crystal; symmetry; case; functional; remark; result
rhombohedral CuCs5As2; R-3m; -; DFT-HSE06; -; volume 39.7 Å³ per atom
Y2HfIr3; P4/mmm; -; DFT-PBEsol; -; density of states within about 0.2 eV of the Fermi level 0.440 states/eV per atom
orthorhombic VHf2TiO8; C222; (100) plane strained biaxially by +1%; DFT-PBEsol; -; net moment 0.08 μB per atom
orthorhombic AuTa3; Cmmm; 8 GPa; EAM (force field); doubtful: it relaxed to a cell whose proportions differ from the given one's by over 8%; bulk modulus 197 GPa
SrGeOSe2; P212121; -; DFT-r2SCAN; -; volume 24.9 Å³ per atom
Ti3NbAl2N2; P3m1; -; AM05; -; density of states within about 0.2 eV of the Fermi level 0.459 states/eV per atom
tetragonal SnPtRhSc; I-4m2; -; LAK; -; "density of states within about 0.2 eV of the Fermi level 0.299 states/eV per atom; mean Fermi velocity 3.628 10⁵ m/s"
cubic SnAu2Mn; Fm-3m; -; DFT-HSE06; -; theoretical band gap 0.00 eV